[r²SCAN] Re solute atom at the [0001]-tilt Σ7 (213̄0) symmetric GB in hexagonal close-packed Ru, replacing ruthenium 3.6 Å from the grain-boundary plane, one solute atom for every 0.61 nm² (remark: this method missed its lab check): segregation energy relative to a substitutional site in bulk Ru (negative = favorable segregation) = -0.08 eV